Computed values

otherwise hydrogen-terminated Si(110) surface, reaction SiH3CH3(g) → SiH3* + CH3* (dissociative adsorption) at two top atoms that face each other across a trough (bare Si and bare Si), 1.25 nm² supercell | transition-state theory on HSE06-D3(BJ)//r2SCAN+rVV10 (remark: r2SCAN+rVV10 missed its lab check on barriers) | log10 of the rate coefficient in s⁻¹ for crossing the barrier out of the adsorbed state at 800 °C 8.1 | log10 of the rate coefficient in s⁻¹ for crossing the barrier out of the adsorbed state at 1000 °C 8.5
(0001) surface of β-Si3N4 terminated by OH (6.0 nm⁻²) and NH (6.0 nm⁻²), etch step (*N)2(*NH)Si(OH) + HF(g) + HF(g) → (*N)(*NH)SiF(OH) + *NH + HF(g) (HF breaking the Si-N back bond (to *N), with a second HF as the proton's relay), cell area 1.50 nm² | transition-state theory on rev-vdW-DF2//r2SCAN+rVV10 (remark: r2SCAN+rVV10 missed its lab check on barriers; a higher saddle may lie on the way; the saddle may be that of another motion; the surface is metastable, as it has a lower form) | common logarithm of the rate coefficient in s⁻¹ for crossing the barrier from the adsorbed state at 25 °C -8.5 | common logarithm of the rate coefficient in s⁻¹ for crossing the barrier from the adsorbed state at 250 °C 0.5 | common logarithm of the rate coefficient in s⁻¹ for crossing the barrier from the adsorbed state at 600 °C 5.2
a-SiO2 with 4.1 F atoms/nm², etch step (*O)2SiF2 + HF(g) + NH3(g) → (*O)SiF3 + *OH + NH3(g) (HF breaking the Si-O back bond, with NH3 as the proton's relay; once the site has reacted with 1 HF), attack on the 1.60 Å bond of the Si with pre-reaction bonds to F (1.56, 1.57 Å) and O (1.60, 1.60 Å), in a cell of 1.45 nm² | transition-state theory on rev-vdW-DF2//r2SCAN+rVV10 (remark: r2SCAN+rVV10 missed its lab check on barriers; one patch of a glass that a learned potential made; one site of one small amorphous model; the products lie above the transition state; the surface is metastable, as it has a lower form) | log10 of the first-order rate constant in s⁻¹ for crossing the barrier, starting from an intermediate, at 25 °C 10.6 | log10 of the first-order rate constant in s⁻¹ for crossing the barrier, starting from an intermediate, at 250 °C 11.9
H-covered Si(001)-2×1, reaction GeH3SiH3(g) + H* → SiH3* + GeH4(g) (exchange with a surface group; the molecule's Si atom gives one of its own H atoms to the leaving group, and takes the surface's) at a surface Ge atom next to Si, 2.36 nm² cell | transition-state theory on rev-vdW-DF2//r2SCAN+rVV10 (remark: not checked against measurements) | common logarithm of the rate coefficient in s⁻¹ for reaction from the adsorbed state at T = 800 °C 4.9 | common logarithm of the rate coefficient in s⁻¹ for reaction from the adsorbed state at T = 1000 °C 6.2